First-principles data

Calculations on the reaction NbI5(g) + 13/4 SiH3N(CH3)2(g) → NbSi2(s) + 5/4 SiI4(g) + 13/4 CH3NCH2(g) + 13/2 H2(g) with r2SCAN+rVV10//rev-vdW-DF2 (remark: this method missed its lab check, putting depositions too far uphill) yield an electronic reaction energy ΔE$_{r}$ of 3.35 eV, a Δ$_{r}$G at 200 °C, p$_{i}$ = 1 bar for every gas of -1.24 eV, a Δ$_{r}$G at 300 °C, p$_{i}$ = 1 bar for every gas of -2.03 eV and a Δ$_{r}$G at 400 °C, p$_{i}$ = 1 bar for every gas of -2.83 eV.

With RPBE//rev-vdW-DF2, we obtain for the reaction MoO2(acac)2(g) + 1/3 (CH3)2NNH2(g) → Mo(s) + 1/3 CH3NCH2(g) + 11/3 CH3CHO(g) + 1/3 HCN(g) + 7/3 CO(g) (acac: acetylacetonate) (remark: this method missed its lab check, putting depositions too far uphill) an electronic reaction energy ΔE$_{r}$ of 4.86 eV, a Δ$_{r}$G at 200 °C, p$_{i}$ = 1 bar for every gas of 0.08 eV, a Δ$_{r}$G at 300 °C, p$_{i}$ = 1 bar for every gas of -0.81 eV and a Δ$_{r}$G at 400 °C, p$_{i}$ = 1 bar for every gas of -1.69 eV.

Calculations on the reaction Ru(PhEt)(chd)(g) + 8 O2(g) → Ru(s) + C6H6(g) + 8 CO2(g) + 6 H2(g) (PhEt: ethylbenzene, chd: 1,3-cyclohexadiene) with optB88-vdW//rev-vdW-DF2 (remark: this method missed its lab check, putting depositions too far uphill) yield an electronic reaction energy ΔE$_{r}$ of -31.71 eV, a Δ$_{r}$G at 200 °C, p$_{i}$ = 1 bar for every gas of -36.05 eV, a Δ$_{r}$G at 300 °C, p$_{i}$ = 1 bar for every gas of -36.76 eV and a Δ$_{r}$G at 400 °C, p$_{i}$ = 1 bar for every gas of -37.49 eV.

Calculations on the reaction 4/3 CoAl(s) + CoCp(CO)2(g) → 2/3 Al2O3(s) + 7/3 Co(s) + 23/4 C(s) + 5/4 CH4(g) with r2SCAN+rVV10//rev-vdW-DF2 (remark: this method missed its lab check, putting depositions too far uphill) yield an electronic reaction energy ΔE$_{r}$ of -9.39 eV, a Δ$_{r}$G at 200 °C, p$_{i}$ = 1 bar for every gas of -8.90 eV, a Δ$_{r}$G at 300 °C, p$_{i}$ = 1 bar for every gas of -8.80 eV and a Δ$_{r}$G at 400 °C, p$_{i}$ = 1 bar for every gas of -8.69 eV.

With rev-vdW-DF2, we obtain for the reaction 1/2 [RhCl3]2(g) + 3/2 SiH4(g) → Rh(s) + 3/2 SiCl2(g) + 3 H2(g) (remark: this method missed its lab check, putting depositions too far uphill) an electronic reaction energy ΔE$_{r}$ of -2.00 eV, a Δ$_{r}$G at 200 °C, p$_{i}$ = 1 bar for every gas of -3.63 eV, a Δ$_{r}$G at 300 °C, p$_{i}$ = 1 bar for every gas of -3.93 eV and a Δ$_{r}$G at 400 °C, p$_{i}$ = 1 bar for every gas of -4.24 eV.

With r2SCAN+rVV10//rev-vdW-DF2, we obtain for the reaction TaCp(CO)4(g) + 2 SiHCl3(g) + 9/2 H2(g) → TaSi2(s) + 5/2 C2H4(g) + 4 CO(g) + 6 HCl(g) (remark: this method missed its lab check, putting depositions too far uphill) an electronic reaction energy ΔE$_{r}$ of 7.27 eV, a Δ$_{r}$G at 200 °C, p$_{i}$ = 1 bar for every gas of 3.58 eV, a Δ$_{r}$G at 300 °C, p$_{i}$ = 1 bar for every gas of 2.79 eV and a Δ$_{r}$G at 400 °C, p$_{i}$ = 1 bar for every gas of 2.03 eV.

Calculations on the reaction Ir(C2H4)2(acac)(g) + 16 H2O(g) → Ir(s) + 9 CO2(g) + 47/2 H2(g) (acac: acetylacetonate) with rev-vdW-DF2 (remark: this method missed its lab check, putting depositions too far uphill) yield an electronic reaction energy ΔE$_{r}$ of 7.33 eV, a Δ$_{r}$G at 200 °C, p$_{i}$ = 1 bar for every gas of -4.93 eV, a Δ$_{r}$G at 300 °C, p$_{i}$ = 1 bar for every gas of -6.60 eV and a Δ$_{r}$G at 400 °C, p$_{i}$ = 1 bar for every gas of -8.34 eV.

Calculations on the reaction Ti(N(CH3)2)4(g) + 3 SiH3Cl(g) → TiSi2(s) + SiHCl3(g) + 4 CH3NCH2(g) + 6 H2(g) with optB88-vdW//rev-vdW-DF2 (remark: this method missed its lab check, putting depositions too far uphill) yield an electronic reaction energy ΔE$_{r}$ of 4.91 eV, a Δ$_{r}$G at 200 °C, p$_{i}$ = 1 bar for every gas of -0.07 eV, a Δ$_{r}$G at 300 °C, p$_{i}$ = 1 bar for every gas of -0.94 eV and a Δ$_{r}$G at 400 °C, p$_{i}$ = 1 bar for every gas of -1.82 eV.